HSE gives Cu2TlAlS4 in I-42m a mean electron effective mass of 0.18 electron masses. r2SCAN0+SOC gives BaPtWO6 in P312 a calculated band gap of 4.10 eV. HSE gives SrPbCdO2Br2 in Cm a lowest optical phonon at the zone centre (negative if imaginary) of 56.13 cm⁻¹. HSE predicts that SrO2 in Immm (-1% uniaxial strain along [100]) has a calculated smallest direct gap of 4.350 eV, an energy relative to the unstrained cell of 0.408 meV/atom and a uniaxial stress, positive in tension of -0.836 GPa. GGA-PBEsol predicts that NbPt2 in Immm has a lowest optical phonon at the zone centre (negative if imaginary) of 107.6 cm⁻¹. r²SCAN predicts that GaAlInB2N5 in Cm ((001) biaxial strain, ε = -2.4%) has a calculated smallest direct gap of 2.387 eV. HSE predicts that Be4MgSe4Te in Imm2 has a calculated smallest direct gap of 2.477 eV and a hole mass (harmonic mean over directions) of 0.461 m_e. HSE gives Mo2GaC MAX phase (-1% axial strain in the [1-100] direction) a volume of 13.0 Å³ per atom. GGA-PBEsol predicts that LaNbS4 in I4_1/a (remark: without LO-TO splitting) has a highest zone-center phonon frequency of 416 cm⁻¹. r2SCANh predicts that Ge7STe6 in R-3m has a volume of 25.5 Å³ per atom. CHGNet 0.3.0 (machine-learned potential) predicts that ordered YRuGe0.5Si0.5 in P4mm (at 4 gigapascals) (remark: without LO-TO splitting) has a highest zone-center phonon frequency of 241 cm⁻¹. GGA-PBEsol gives Y2NiCu in Amm2 (in the La2NiCu lattice) a mean distance to the nearest neighbour of 2.737 Å and a mean distance from the Y site to its 7 nearest neighbours of 3.013 Å. GGA-PBEsol gives LiCu3SSe in P3m1 (remark: doubtful) a mean electronic relative permittivity of 8.986 and a long-wavelength refractive index (mean over directions) of 2.998. N12 predicts that ordered InP0.5Sb0.5 in R3m (remark: without LO-TO splitting) has a highest zone-center phonon frequency of 313 cm⁻¹. TM predicts that Pd2CuSn in I4/mmm ((010) biaxial strain, ε = -4.5%) has a volume of 14.8 Å³ per atom. r²SCAN gives ordered RuGa0.5Al0.5 in Fm-3m a volume of 13.4 Å³ per atom.